First-principles data

[r2SCAN meta-GGA] tetragonal SrRh₄Zn₈ [I4/mmm]: shear modulus = 49.3 GPa, Young's modulus = 130 GPa, Poisson ratio = 0.31, density = 8.29 g/cm³, hydrostatic bulk modulus = 116 GPa, universal anisotropy index = 1.0
[r2SCAN meta-GGA] monoclinic VMoSb₄ [Cm], 121Sb Mössbauer spectroscopy: mean isomer shift against InSb = -0.16 mm/s
[r2SCAN meta-GGA] orthorhombic Ta₃Ru [Cmcm], 99Ru Mössbauer spectroscopy: isomer shift against Ru metal (Ru) = 0.02 mm/s, quadrupole coupling (Ru) = -0.35 mm/s, field gradient Vzz (Ru) = -4.51 ×10²¹ V/m², field gradient's asymmetry (Ru) = 0.08
[r2SCAN meta-GGA] V4Ge2N [Pbam]: mean Bader charge (V) = 0.95 e, mean Bader charge (Ge) = -1.01 e, mean Bader charge (N) = -1.77 e